First-principles data

Compound & Symmetry & Case & Theory & Remark & Result \\
\hline
entrance-channel complex of the gas-phase Ti(CH$_3$)Cl$_3$ + BH$_3$ → TiH(CH$_3$)Cl$_2$ + BH$_2$Cl exchange reaction & - & singlet & ωB97X-D3(BJ) & - & entropy at 298 K and 1 bar relative to the separated reactants -162.1 J/(mol K); Ti-B distance (additional bond between the two reactants) 2.15 Å; Ti-B Mayer bond order (additional bond between the two reactants) 0.63; Ti-H distance (additional bond between the two reactants) 1.89 Å; Ti-H Mayer bond order (additional bond between the two reactants) 0.33; C-B distance (additional bond between the two reactants) 1.63 Å \\
non-crystalline In–Ga–Zn oxide with [In]:[Ga]:[Zn] = 3:1:2 & - & In atom (with a share of the trapped electrons; neighbours O at 2.22, 2.25, 2.28 and 2.35 Å; nearest metal In at 3.03 Å; 1.52 Å from the defect) at an O vacancy (charge 0; the missing O was bonded to 2 In and 1 Ga; nearest metals In at 1.5 Å, In at 1.6 Å, Ga at 2.9 Å, Ga at 3.1 Å and In at 3.4 Å) & r2SCAN & a learned potential made the glass; it may ionize in a larger cell; includes a lasting rearrangement of the glass & gain of s electrons in the atom's sphere (relative to the same atom without the defect) 0.17 \\
adsorbate-free Ru(0001) & - & F atom (in F3W; bonded to W, and to Ru of the surface; one of 2 alike) of the adsorbed product of the step WF4* → WF3* + F* (earlier: WF6 dissociates at its bond to F, then the fragment gives F to the face), coverage 0.99 per nm² & r2SCAN ΔSCF on r2SCAN+rVV10 geometries & its lab check passed, but had no case like this; the product may have lower forms & core-level F 1s binding energy (from the Fermi level, calibrated to one measured line) 684.11 eV \\
cyclo[CH(SiH)CHCHCHCH] adsorbed on Co/Si-terminated CoSi(100) & - & - & rev-vdW-DF2 & this method missed its lab check & formation energy (against SiH4(g), CH4(g) and H2(g)) 3.93 eV \\
clean MgO(100) slab & - & C atom (bonded to H and 2 C; one of 5 alike) of intact adsorbed aniline, coverage 0.71 per nm² & r2SCAN ΔSCF on r2SCAN+rVV10 geometries & - & core-level C 1s binding energy (from the vacuum level of the adsorbate-free surface, calibrated to one measured line) 289.61 eV \\
the reaction C2H4* → 2 CH2* on Si/Ti-terminated Ti5Si3(0001) & - & - & rev-vdW-DF2 & the program warned about an electronic state & C-C distance in the transition state (breaking bond) 2.28 Å; magnitude of the transition state's imaginary frequency (rigid slab) 391 cm-1; net Bader charge on the adsorbate in the transition state -1.54 e; zero-point correction to the forward barrier -0.11 eV \\
amorphous SiO2 with 4.1 OH per nm² & - & reaction O-H* + benzaldehyde → O-(benzaldehyde·H)*, 1.45 nm² cell, gas at 10 Pa & transition-state theory on ωB97M-V//r2SCAN+rVV10 & r2SCAN+rVV10 missed its lab check on sticking probabilities; one patch of a glass that a learned potential made; the slab has a lower form & Arrhenius activation energy of the reaction from the adsorbed state (250 °C) 1.58 eV; log10 of the rate constant of the reaction from the adsorbed state in s⁻¹ (250 °C) -2.3; log10 of the reverse rate constant in s⁻¹ (250 °C) 1.9; log10 of the forward rate per site in s⁻¹, ignoring the reverse reaction (250 °C) -4.8 \\
gaseous Ga(SiH3)2 & - & name: bis(silyl)gallium & ωB97M-V//ωB97X-D3(BJ) & - & change in the cation's energy on relaxing from the neutral's geometry -0.93 eV; change in the anion's energy on relaxing from the neutral's geometry -0.71 eV \\
AlHCp adsorbed on Al-terminated Al3Ti(110) & - & - & RPBE//rev-vdW-DF2 & the same calculation in rev-vdW-DF2 missed its lab check & formation energy (against Al(s), CH4(g) and H2(g)) 5.98 eV \\
monoclinic HfO$_2$ & P2$_1$/c & Ta atom occupying a Hf lattice site, charge -1, spin 1, about C1 symmetry, nucleus: Hf with 7 O at 2.04 to 2.26 Å, 3.39 Å from the atom with the most spin & HSE06 & - & net spin on the atom (in its Voronoi cell) 0.018 electrons; net d spin on the atom (in its PAW sphere) 0.016 electrons \\
the sublimation 1/2 Ga2(C4H11N2)2(Me)4(s) → GaC6H17N2(g) (C4H11N2 has SMILES CC(C)(C)N[NH-]) & - & molecular crystal, space group Pca21, 4 formula units per primitive cell, an ordered model of a disordered crystal & PBE0-D4//rev-vdW-DF2 & the same calculation in rev-vdW-DF2 missed its lab check on differences between like compounds & static sublimation energy (no vibrations) 143.9 kJ/mol; sublimation enthalpy at 298 K (estimated as the static energy minus 2RT) 138.9 kJ/mol \\
bare WC(0001), ending in W & - & reaction SiMe3(NMe2) → SiC4H12N* + CH3* (SiMe3(NMe2) = (dimethylamino)trimethylsilane), 0.88 nm² cell, gas at 10 Pa & transition-state theory on r2SCAN+rVV10 & this method missed its lab check on sticking probabilities; a lower, reacted state exists; with estimated vibrations & log10 of the net rate per site in s⁻¹, ignoring competing reactions (150 °C) 3.9; log10 of the net rate per site in s⁻¹, ignoring competing reactions (250 °C) 2.8; log10 of the net rate per site in s⁻¹, ignoring competing reactions (350 °C) 1.7; log10 of the net rate per site in s⁻¹, ignoring competing reactions (450 °C) 0.9 \\
Ca-Si co-doped wurtzite AlN with 16.7% Ca and 16.7% Si on the cation sites & - & (0001) film at -2% biaxial strain, one quasi-random Al32Ca8Si8N48 cell & r2SCAN+rVV10 & - & effective coordination number of N 3.3; mean bond length of N 1.854 Å \\
single Ir adatom at a B-type step on Ir(111) with 50% Ge in the edge row, at every other site & - & - & transition-state theory on r2SCAN+rVV10 & this method missed its lab check on barriers; the adatom is metastable, as it's lower once it enters or rearranges the surface; the program warned about an electronic state; the added element's arrangement is assumed; the prefactor is assumed, and may be tenfold off; only a scale, as the barrier is under 3 kT & rate per path of descending the step by exchange (250 °C) 1.9e+11 s⁻¹; rate per path of descending the step by exchange (400 °C) 3.3e+11 s⁻¹ \\
gas-phase dissociative ionization e⁻ + SiMe2Cl → SiMe2⁺ + Cl + 2 e⁻ & - & - & r2SCAN-D4//ωB97X-D3(BJ) & not checked against measurements & thermochemical threshold energy at 0 K 11.59 eV \\
a-InGaZnO$_4$ with OH coverage of 6.9 nm⁻² & - & Si atom (bonded to 2 N and 2 C) of intact adsorbed SiMe2(NMe2)2, coverage 0.86 per nm² & r2SCAN on r2SCAN+rVV10 geometries & one small patch, and a learned potential made the glass; the surface is metastable, as it has a lower form; a bond of the surface opens & Bader charge of Si (ground state) 2.90 e; Bader charge of Si (with the core hole, counting its charge) 2.33 e; adsorbate's gain of Bader electrons with the core hole (which overstates the charge transfer) 0.12 \\
hydroxylated m-ZrO$_2$($\bar{1}$11) slab with 4.5 bridge-bonded OH per nm² of surface & - & Cl atom (in Cl2HHfO; bonded to Hf) of the adsorbed product of the step O-HfCl3* + H2O → O-HfCl2(OH)* + HCl (earlier: HfCl4 binds at O-H and loses Cl as HCl), coverage 0.75 per nm² & r2SCAN ΔSCF on r2SCAN+rVV10 geometries & not checked against measurements; the product may have lower forms & core-level Cl 2p3/2 binding-energy shift (relative to Cl bonded to Hf in gaseous HfCl4) -3.02 eV; initial-state part of the Cl 2p3/2 shift (relative to Cl bonded to Hf in gaseous HfCl4) -2.07 eV; final-state (screening) part of the Cl 2p3/2 shift (relative to Cl bonded to Hf in gaseous HfCl4) -0.95 eV \\
wurtzite GaN & P6$_3$mc & B atom occupying a Ga lattice site complexed with a Ga vacancy defect, charge 0, spin 3/2, about C1 symmetry & HSE06 & - & net spin on all the B atoms -0.01 electrons; net spin on all the Ga atoms -0.04 electrons; net spin on all the N atoms 3.05 electrons \\
α-Al$_2$O$_3$ & - & Ge atom occupying an Al lattice site complexed with an Al vacancy defect, charge 0, spin 1, about C1 symmetry, nucleus: Al with 6 O at 1.82 to 1.99 Å, 1.94 Å from the atom with the most spin & HSE06 & the ground state is unsure; the isotropic part lacks core polarization & principal ²⁷Al hyperfine value (smallest in size) -10.0 MHz; principal ²⁷Al hyperfine value (middle in size) -11.9 MHz; principal ²⁷Al hyperfine value (largest in size) -11.9 MHz \\
fluorosilicate glass (SiOF) with 7% F (modelled as Si36F8O68) & - & over 5 cells of 112 atoms & rev-vdW-DF2 on r2SCAN+rVV10 geometries & the glass is a bond-switching model & calculated median gap at Γ with tail states 5.65 eV \\
4H hexagonal YScO3 & - & stress-free & r2SCAN+rVV10 & not checked against measurements; the 4H hexagonal cell is probably only metastable; the 4H hexagonal cell's phonons weren't tested & energy relative to the perovskite phase 498.0 meV per formula unit \\
Cu2O(100) with 5.6 bridging OH per nm² (a model of copper's native oxide) & - & reaction Ru(cymene)(chd) → Ru(cymene)* + chd (with one of the surface's OH pulled off it and onto the Ru in the product's settled form; Ru(cymene)(chd) = (1,3-cyclohexadiene)(p-cymene)ruthenium), 1.43 nm² cell, gas at 10 Pa & transition-state theory on optB88-vdW//r2SCAN+rVV10 & r2SCAN+rVV10 missed its lab check on sticking probabilities; a higher saddle may lie on the way; a lower path may exist; crowded by its periodic images; the saddle may be that of another motion; with estimated vibrations & log10 of the net rate per site in s⁻¹, ignoring competing reactions (150 °C) -16.4; log10 of the net rate per site in s⁻¹, ignoring competing reactions (250 °C) -13.3; log10 of the net rate per site in s⁻¹, ignoring competing reactions (350 °C) -11.6; log10 of the net rate per site in s⁻¹, ignoring competing reactions (450 °C) -10.4 \\
TiN(111)/Hf$_{0.5}$Zr$_{0.5}$O$_2$ (orthorhombic)/TiN(111) + 5.6 O/nm² & - & Al on Ti's site (in the electrode's outer plane that the polarization points towards; nearest its centre are Al at 0.0 Å, O at 1.9 Å and O at 1.9 Å) in a stack & PBEsol on r2SCAN geometries & atoms' shifts narrowly missed their lab check; one small model of the interface; the oxide has a head-to-head domain wall & initial-state O 1s binding-energy shift caused by the defect (one atom 1.9 Å from the defect's centre, the lower in value of 2 sorts there) -0.12 eV; initial-state O 1s binding-energy shift caused by the defect (one atom 1.9 Å from the defect's centre, the higher in value of 2 sorts there) -0.05 eV; initial-state N 1s binding-energy shift caused by the defect (mean over 2 atoms 2.0 Å from the defect's centre, the lower in value of 2 sorts there) -0.29 eV; initial-state N 1s binding-energy shift caused by the defect (one atom 2.0 Å from the defect's centre, the higher in value of 2 sorts there) -0.24 eV; initial-state O 1s binding-energy shift caused by the defect (one atom 2.1 Å from the defect's centre) -0.06 eV; initial-state Ti 2p binding-energy shift caused by the defect (one atom 3.0 Å from the defect's centre, the lower in value of 2 sorts there) -0.03 eV \\
Al$_{0.75}$Sc$_{0.25}$N with 2.08% cation-site In doping in the layered-hexagonal (h-BN-type) phase, layers held planar & - & stress-free, one quasi-random Al35Sc12InN48 cell & r2SCAN+rVV10 & not checked against measurements & energy relative to the wurtzite phase 124.4 meV per formula unit \\